1. FeSn(BO3)2 in P-1, at 600 K: r2SCAN+U phonon thermal conductivity 6.3 W m-1 K-1, isotopically pure lattice thermal conductivity 6.5 W m-1 K-1, polycrystalline lattice thermal conductivity (100 nm grain size) 4.8 W m-1 K-1, thermal diffusivity α (lattice only) 1.8 mm²/s, CV 3.55 MJ/(m³ K), heat-capacity-weighted phonon–phonon linewidth in per cent of frequency 2.2
2. YPdZn in Pnma: r²SCAN Tc (μ* = 0.10) 0.36 K, Tc (μ* = 0.16) 0.00 K
3. ZrS₂ in No. 166, at 300 K: r2SCAN+rVV10 median vg (heat carriers, lowest-κ direction) 1.9 km/s, median lifetime of heat-carrying phonons along the direction of lowest thermal conductivity 42 ps
4. ST12 Ge: HSE06 + spin-orbit coupling Seebeck tensor component Saa at 600 K without doping -269 uV/K, Seebeck tensor component Saa at 900 K without doping -217 uV/K, Seebeck tensor component Scc at 600 K without doping -453 uV/K, Seebeck tensor component Scc at 900 K without doping -266 uV/K
5. In2S3 in Cmc21: r2SCAN+rVV10 and r2SCAN electron Fröhlich coupling constant 0.595, binding energy of the electron polaron 21 meV, polaronic electron mass 0.20 m_0, mean LO phonon frequency ωLO 35 meV
6. Y₂Si(PO₄)₂(P₂O₇) in No. 18, CB electrons: r2SCAN + spin-orbit coupling maximum S²σ/τ at room temperature 3.1 ×10¹⁰ W/(m K² s), maximum S²σ/τ at 600 K 8.2 ×10¹⁰ W/(m K² s), maximum S²σ/τ at 900 K 14 ×10¹⁰ W/(m K² s)
7. NiPdF₆ in No. 148, at 600 K: r2SCAN+U median MFP of heat-carrying phonons 16 nm, median group speed of heat-conducting phonon modes 3.2 km/s, median relaxation time τ of the heat carriers 5.0 ps
8. tsumgallite (GaO(OH)), at 600 K: r²SCAN phonon thermal conductivity 5.6 W m-1 K-1, isotopically pure lattice thermal conductivity 5.6 W m-1 K-1, polycrystalline lattice thermal conductivity (100 nm grain size) 4.5 W m-1 K-1, thermal diffusivity α (lattice only) 1.4 mm²/s, CV 4.02 MJ/(m³ K), heat-capacity-weighted phonon–phonon linewidth in per cent of frequency 4.7
9. Bi₆TiO₈(PO₄)₂ in No. 5: r²SCAN (remark: signs depend on the cell's orientation) 22 component of the linear electro-optic tensor r -5.89 pm/V, 32 component of the linear electro-optic tensor r -5.09 pm/V, 43 component of the linear electro-optic tensor r -4.34 pm/V, 61 component of the linear electro-optic tensor r -3.78 pm/V, 12 component of the linear electro-optic tensor r -2.41 pm/V, 63 component of the linear electro-optic tensor r 2.03 pm/V
10. LaYSe₃ in No. 62, at 300 K: r2SCAN+rVV10 median vg (heat carriers, lowest-κ direction) 1.7 km/s, median lifetime of heat-carrying phonons along the direction of lowest thermal conductivity 8.9 ps
11. Ba₄Ti₃O₁₀ in No. 139: r²SCAN directionally averaged high-frequency permittivity 5.36
12. AgCdAlTe₃ in No. 8, hole-type charge carriers: r2SCAN + spin-orbit coupling (remark: The undoped crystal's own electrons and holes change the coefficient by 10 μV/K or more up to 10¹⁸ per cm³ at 900 K, and the second set's often at heavier doping and lower temperature too. Those values hang on the gap, and on giving electrons and holes the same relaxation time. r2SCAN usually makes a gap too narrow. HSE06 gives these bands a gap of 1.22 eV) thermopower at room temperature for a doping level of 1e+18 cm⁻³ 483 uV/K, thermopower at room temperature for a doping level of 1e+19 cm⁻³ 294 uV/K, thermopower at room temperature for a doping level of 1e+20 cm⁻³ 135 uV/K, thermopower at room temperature for a doping level of 1e+21 cm⁻³ 23 uV/K